DFT results

With PBEsol, we obtain for Ni diffusion along the (10-12)[1-210] symmetric tilt grain boundary in hcp Ru (remark: the same calculation in r2SCAN missed its lab check) a migration barrier of the pair of substitutional Ni and a vacancy on Ru sites (along [1-210]) of 2.70 eV, a migration barrier of the pair of substitutional Ni and a vacancy on Ru sites (along [10-1-1]) of 2.78 eV and a migration barrier of the Ni interstitial or interstitialcy (along [1-210]) of 0.75 eV.